Computed values

1. gaseous Sn(OH)(Me-amd), name: (N,N'-dimethylacetamidinato)(hydroxo)tin: G0W0@ωB97X-D3(BJ)//ωB97X-D3(BJ) IE of occupied level 1, numbered from the top with degenerate levels merged 8.3 eV
2. gaseous ScCl3(NHMe2), name: trichloro(dimethylamine)scandium: G0W0@ωB97X-D3(BJ)//ωB97X-D3(BJ) (remark: not checked against measurements) IE of occupied level 1, numbered from the top with degenerate levels merged 11.1 eV, IE of occupied level 2, numbered from the top with degenerate levels merged 11.5 eV, IE of occupied level 3, numbered from the top with degenerate levels merged 11.7 eV, IE of occupied level 4, numbered from the top with degenerate levels merged 12.1 eV, IE of occupied level 5, numbered from the top with degenerate levels merged 12.2 eV, IE of occupied level 6, numbered from the top with degenerate levels merged 12.7 eV
3. gaseous ZrCl2(NEtMe), name: dichloro(ethylmethylamido)zirconium: G0W0@ωB97X-D3(BJ)//ωB97X-D3(BJ) (remark: not checked against measurements) IE of occupied level 1, numbered from the top with degenerate levels merged 7.0 eV, IE of occupied level 2, numbered from the top with degenerate levels merged 9.3 eV, IE of occupied level 3, numbered from the top with degenerate levels merged 11.3 eV, IE of occupied level 4, numbered from the top with degenerate levels merged 11.5 eV, IE of occupied level 5, numbered from the top with degenerate levels merged 11.7 eV, IE of occupied level 6, numbered from the top with degenerate levels merged 12.3 eV
4. gaseous SnMe(NH2)2, name: diamido(methyl)tin: G0W0@ωB97X-D3(BJ)//ωB97X-D3(BJ) (remark: not checked against measurements) IE of occupied level 1, numbered from the top with degenerate levels merged 7.4 eV, IE of occupied level 2, numbered from the top with degenerate levels merged 9.1 eV, IE of occupied level 3, numbered from the top with degenerate levels merged 9.7 eV, IE of occupied level 4, numbered from the top with degenerate levels merged 9.8 eV, IE of occupied level 5, numbered from the top with degenerate levels merged 10.5 eV, IE of occupied level 6, numbered from the top with degenerate levels merged 10.8 eV
5. gaseous TaCl4(acac), name: (acetylacetonato)tetrachlorotantalum: G0W0@ωB97X-D3(BJ)//ωB97X-D3(BJ) (remark: not checked against measurements) IE of occupied level 1, numbered from the top with degenerate levels merged 9.8 eV, IE of occupied level 2, numbered from the top with degenerate levels merged 10.7 eV, IE of occupied level 3, numbered from the top with degenerate levels merged 10.9 eV, IE of occupied level 4, numbered from the top with degenerate levels merged 11.2 eV, IE of occupied level 5, numbered from the top with degenerate levels merged 11.3 eV, IE of occupied level 6, numbered from the top with degenerate levels merged 11.8 eV
6. gaseous B(CH2tBu)Cl2, name: dichloro(neopentyl)borane: G0W0@ωB97X-D3(BJ)//ωB97X-D3(BJ) IE of occupied level 1, numbered from the top with degenerate levels merged 11.0 eV, IE of occupied level 2, numbered from the top with degenerate levels merged 11.5 eV, IE of occupied level 3, numbered from the top with degenerate levels merged 11.8 eV, IE of occupied level 4, numbered from the top with degenerate levels merged 11.9 eV, IE of occupied level 5, numbered from the top with degenerate levels merged 12.4 eV, IE of occupied level 6, numbered from the top with degenerate levels merged 13.2 eV
7. gaseous In(allyl)Me, name: (allyl)(methyl)indium: G0W0@ωB97X-D3(BJ)//ωB97X-D3(BJ) (remark: not checked against measurements) IE of occupied level 1, numbered from the top with degenerate levels merged 6.9 eV, IE of occupied level 2, numbered from the top with degenerate levels merged 8.1 eV, IE of occupied level 3, numbered from the top with degenerate levels merged 8.7 eV, IE of occupied level 4, numbered from the top with degenerate levels merged 10.2 eV, IE of occupied level 5, numbered from the top with degenerate levels merged 10.6 eV, IE of occupied level 6, numbered from the top with degenerate levels merged 12.3 eV
8. gaseous ZrF4(NCMe), name: (acetonitrile)tetrafluorozirconium: G0W0@ωB97X-D3(BJ)//ωB97X-D3(BJ) (remark: not checked against measurements) IE of occupied level 1, numbered from the top with degenerate levels merged 13.8 eV, IE of occupied level 2, numbered from the top with degenerate levels merged 14.1 eV, IE of occupied level 3, numbered from the top with degenerate levels merged 14.2 eV, IE of occupied level 4, numbered from the top with degenerate levels merged 14.5 eV, IE of occupied level 5, numbered from the top with degenerate levels merged 15.1 eV, IE of occupied level 6, numbered from the top with degenerate levels merged 15.3 eV